{"formula": "AgHg2InSe4", "sg": "Cm", "xc": "derived from HSE06, and from the study of doping limits (r²SCAN+rVV10, against HSE06's band edges)", "energy span from the hole-doping limit to the electron-doping limit [eV]": 0.39}
{"formula": "Nb2PdSe6", "sg": "Cmc21", "xc": "rev-vdW-DF2", "calculated band-gap energy [eV]": 0.00}
{"formula": "HgCd2Se2S", "sg": "Cmc21", "xc": "r²SCAN+rVV10", "ΔH_f [eV atom⁻¹]": -0.56}
{"formula": "Mg2Ni2Ta2O9", "sg": "P-3c1", "xc": "r²SCANh", "maximum local magnetic moment [Bohr magnetons]": 1.71, "magnetisation μ_0M [T]": 0.00, "energy of the lowest non-ferromagnetic order relative to the ferromagnetic state [meV per magnetic atom]": -3}
{"formula": "Li6Ca3MgP2N8", "sg": "Pm", "case": "(2 0 1) face", "xc": "r2SCAN", "surface energy γ [J m⁻²]": 1.05}
{"formula": "LiF2", "sg": "Pnnm", "xc": "HSE06", "calculated smallest direct gap [eV]": 4.10}
{"formula": "LiMoO2(AsO4)", "sg": "Pna21", "xc": "r²SCAN+rVV10", "ΔH_f [eV atom⁻¹]": -1.85}
{"formula": "LiBe2BO4", "sg": "Pmn21", "case": "(1 0 0) face", "xc": "r2SCAN", "surface energy γ [J m⁻²]": 1.22}
{"formula": "La3BiO6", "sg": "Ia-3", "xc": "r2SCAN", "shear modulus [GPa]": 41, "E-modulus [GPa]": 110}
{"formula": "In5Bi2Te", "sg": "Cm", "xc": "r²SCAN+rVV10", "mass density [g/cm³]": 8.02, "decomposition energy ΔE_d (compound minus competing phases) [meV/atom]": 45, "cohesive energy per atom [eV atom⁻¹]": 2.69, "D(E_F) [per eV per atom]": 0.43}
{"formula": "La4Si3O12", "sg": "I-43d", "xc": "HSE06", "calculated smallest direct gap [eV]": 6.45}
{"formula": "Y2Pt4GaPb", "sg": "P-3m1", "case": "(01-11) face", "xc": "PBEsol", "surface energy γ [J m⁻²]": 1.27}
{"formula": "LiCuZnSiS4", "sg": "Pc", "xc": "r2SCAN", "mass density [g/cm³]": 3.27, "decomposition energy ΔE_d (compound minus competing phases) [meV/atom]": 8, "cohesive energy per atom [eV atom⁻¹]": 3.85}
{"formula": "Rb2Hf4Zr2C3O6", "sg": "P21/c", "xc": "r2SCAN", "compression modulus [GPa]": 111}
{"formula": "GeTeSe", "sg": "Cc", "case": "elements: metals", "xc": "r²SCAN+rVV10", "ΔE for the lowest-energy site swap of two unlike atoms [eV]": 2.06}
{"formula": "CuGa3O5", "sg": "P21/m", "xc": "r²SCAN+U+rVV10", "mass density [g/cm³]": 6.09, "decomposition energy ΔE_d (compound minus competing phases) [meV/atom]": 21}